Calculated properties

Calculations on KSmS₂ (R3̄m) (element: S, hole: whole) with r²SCAN, with a whole hole yield an energy of the first inflection in the sulfur K-edge XANES in the full core-hole (FCH) approximation of 2470.2 eV, a position of the lowest-energy peak in the sulfur K-edge X-ray absorption spectrum calculated with a full 1s core hole of 2473.6 eV, a σ_abs at the first S K-edge XAS peak (FCH) of 0.126 Mb and a position of the sulfur K-edge absorption maximum in the full core-hole (FCH) approximation of 2477.1 eV.
With r²SCAN, with a whole hole, we obtain for stannite CuZn2InS4 (I-42m) (element: S, hole: whole) an energy of the first inflection in the sulfur K-edge XANES in the full core-hole (FCH) approximation of 2471.2 eV, a position of the lowest-energy peak in the sulfur K-edge X-ray absorption spectrum calculated with a full 1s core hole of 2473.6 eV, a σ_abs at the first S K-edge XAS peak (FCH) of 0.143 Mb and a position of the sulfur K-edge absorption maximum in the full core-hole (FCH) approximation of 2473.6 eV.